Crystal, Case, Method, Nearest-neighbor W-Cu distance (shortest) [Å], Bader charge of the W solute [e], Normal expansion relative to the clean grain boundary [Å]
tungsten-containing Σ = 3 (112)[1-10] symmetrical tilt boundary in face-centred cubic Cu, "substitutional solute on the Cu site, 3.19 atoms nm⁻²", r2SCAN, 2.53, 0.56, 0.09